Q: What does DFT (LDA) give for ScPtPdIn (space group F-43m)?
A: The bulk modulus is 162 GPa.

Task: estimate the MACE-MPA-0 (machine-learned potential) result for tetragonal In2STe2 (space group No. 109).
Answer: volume 42.1 Å³/atom

Task: estimate the HSE06+D3(BJ) result for monoclinic Zn6Te5S (space group No. 8).
Answer: computed band gap 1.59 eV

Task: estimate the DFT-PBEsol result for SrAl2C2 (space group P-3m1) (+0.5% biaxial strain in the (0001) plane).
Answer: energy relative to the unstrained cell 0.578 meV/atom and mean in-plane stress, positive in tension 1.479 GPa

Task: estimate the hybrid DFT (HSE06) result for tetragonal YLaMg (space group No. 107) (under +2.25% shear between [110] and [001]).
Answer: density of states within about 0.4 eV of the Fermi level 0.988 states/eV per atom, energy relative to the unstrained cell 1.665 meV/atom and shear stress 0.763 GPa

Task: estimate the DFT (r2SCAN) result for orthorhombic Co6TiZr2Sc3 (space group No. 65) (-2.4% equibiaxial strain in (001)) (remark: doubtful).
Answer: lattice constant a 4.329 Å, lattice constant b 12.99 Å, lattice constant c 6.409 Å, density 6.622 g/cm³, mean distance to the nearest neighbour 2.642 Å and shortest distance from Ti to its first shell of neighbours 2.615 Å

Q: What does PET-OMAD-S (machine-learned potential) give for Al6N5P (space group P31m) (+2.4% biaxial strain in the (0001) plane, other dimensions held)?
A: The energy relative to the unstrained cell is 16.97 meV/atom and the mean in-plane stress, positive in tension is 9.248 GPa.

Task: estimate the PBEsol+SOC result for CaAsH (space group P21/m) (on the lattice of SrAsH) (remark: without LO-TO splitting).
Answer: top optical phonon 1872 cm-1

Task: estimate the hybrid DFT (HSE06) result for δ-AuSn (space group P63/mmc) (-0.5% uniaxial strain along [0001]).
Answer: computed band gap 0.00 eV
Measurements on unstrained AuSn (B8_1, P63/mmc) find a band gap of 0 eV (a metal, no gap).

Task: estimate the OFR2 result for hexagonal Mo2BP (space group No. 194).
Answer: density of states within about 0.2 eV of the Fermi level 0.598 states/eV per atom

Task: estimate the hybrid DFT (HSE06) result for tetragonal NiReNb10 (space group No. 139).
Answer: energy of formation -0.07 eV/atom

Q: What does rVV10 give for trigonal hafnium molybdate (space group No. 164) (remark: doubtful: it relaxed to a cell whose proportions differ from the given one's by over 8%)?
A: The elastic constant C44 is -28.93 GPa.